CaF<sub>2</sub> (space group Fm-3m), Rh-for-Ca substitution by DD-RSH-CAM (remark: a further charge may be stable; the carriers may be the host's own; a charge may not be stable) -> highest stable charge 3 e
InSb, Re-for-In substitution by DD-RSH-CAM (remark: this method missed its lab check) -> highest stable charge 1 e, lowest stable charge 0.00 e
BiSbTe<sub>3</sub> (space group P2/m), vanadium-for-Bi substitution, ordered alloy by DD-RSH-CAM (remark: a further charge may be stable; this method missed its lab check) -> highest stable charge 0.00 e, lowest stable charge -1 e
rhombohedral TiBaO<sub>3</sub>, Ir-for-Ba substitution by DD-RSH-CAM (remark: a further charge may be stable; the carriers may be the host's own; a charge may not be stable) -> highest stable charge 7 e
Ge<sub>4</sub>SeS<sub>3</sub> (space group P-1), Y-for-Ge substitution, chemically ordered alloy, 2i site, 3 S neighbors, mean bond length 2.44 Å by DD-RSH-CAM (remark: a further charge may be stable; this method missed its lab check) -> highest stable charge 1 e, lowest stable charge 0.00 e
Al<sub>7</sub>ScN<sub>8</sub> (space group Cm), Ca-for-Sc substitution, ordered alloy by DD-RSH-CAM (remark: a lower state may be missing; a further charge may be stable; this method missed its lab check) -> highest stable charge 2 e, lowest stable charge -1 e
Al8SbAs7 (space group F-43m), H on As's site, an ordered alloy, on the 24g site with 4 Al neighbours at a mean 2.47 Å by DD-RSH-CAM -> highest stable charge 2 e
3R-MoS2 (space group R3m), interstitial Li by r²SCAN+rVV10 with HSE06 band edges (remark: a lower state may be missing) -> highest stable charge 1 e, lowest stable charge 0.00 e
1T-HfS2 (space group P-3m1), interstitial Pt by DD-RSH-CAM (remark: a lower state may be missing; a further charge may be stable; a charge may not be stable; this method missed its lab check) -> highest stable charge 4 e
Al<sub>7</sub>BN<sub>8</sub> (space group Cm), Si in an interstitial position, ordered alloy by DD-RSH-CAM (remark: a lower state may be missing; the guest may have taken a host atom's site; this method missed its lab check) -> highest stable charge 4 e
ZrHfO<sub>4</sub> (space group P2<sub>1</sub>), Zn-for-Hf substitution, ordered alloy by r²SCAN with HSE06 band edges (remark: a further charge may be stable) -> highest stable charge 2 e
MgZn7Se8 (space group F-43m), interstitial Cl, an ordered alloy by r²SCAN with HSE06 band edges (remark: a lower state may be missing) -> highest stable charge 1 e, lowest stable charge -1 e
Ge<sub>4</sub>Se<sub>3</sub>S (space group P-1), Li-for-Ge substitution, ordered alloy, Wyckoff position 2i with 1 S and 2 Se neighbors at an average distance of 2.53 Å by HSE06 (remark: not checked against measurements) -> highest stable charge 0.00 e, lowest stable charge -1 e
Al<sub>2</sub>SbAs (space group P-4m2), Zn in an interstitial position, ordered alloy by r²SCAN+rVV10 with HSE06 band edges (remark: a further charge may be stable; a lower state may be missing) -> highest stable charge 2 e, lowest stable charge 0.00 e
Ga3AlP4 (space group P-43m), Sb on Ga's site, an ordered alloy by DD-RSH-CAM (remark: a further charge may be stable) -> highest stable charge 2 e, lowest stable charge 0.00 e
alpha-TeO2 (space group P41212), Y on Te's site by DD-RSH-CAM (remark: a further charge may be stable; this method missed its lab check) -> highest stable charge 3 e, lowest stable charge -1 e
CdMg<sub>3</sub>Te<sub>4</sub> (space group P-43m), Ag-for-Mg substitution, ordered alloy by DD-RSH-CAM (remark: this method missed its lab check) -> highest stable charge 1 e, lowest stable charge -1 e
Al<sub>3</sub>YN<sub>4</sub> (space group Cm), Ce-for-Al substitution, chemically ordered alloy, 2a site, 4 N neighbors, mean bond length 1.96 Å by DD-RSH-CAM (remark: not checked against measurements) -> highest stable charge 1 e
stibnite Sb<sub>2</sub>S<sub>3</sub>, Mg-for-Sb substitution, Wyckoff position 4c, coordinated by 6 S at an average distance of 2.84 Å by DD-RSH-CAM (remark: this method missed its lab check) -> highest stable charge 1 e, lowest stable charge -1 e
Al<sub>7</sub>GaN<sub>8</sub> (space group Cm), Mn-for-Ga substitution, ordered alloy by r²SCAN with HSE06 band edges (remark: this method missed its lab check) -> highest stable charge 2 e, lowest stable charge -1 e
Zn2SnO4 (space group P4122), Sc on Sn's site by r²SCAN with HSE06 band edges (remark: this method missed its lab check) -> highest stable charge 1 e, lowest stable charge -1 e
single fluorine adatom on a free-standing 2H-WS<sub>2</sub> monolayer compressed biaxially by 2% by HSE06 -> highest stable charge 1 e, lowest stable charge -1 e
Al<sub>3</sub>InP<sub>4</sub> (space group P-43m), Ti-for-Al substitution, ordered alloy by r²SCAN with HSE06 band edges (remark: this method missed its lab check) -> highest stable charge 1 e, lowest stable charge -1 e
B-Nb<sub>2</sub>O<sub>5</sub>, W in an interstitial position by r²SCAN with HSE06 band edges (remark: a lower state may be missing; a further charge may be stable; the guest may have taken a host atom's site) -> highest stable charge 6 e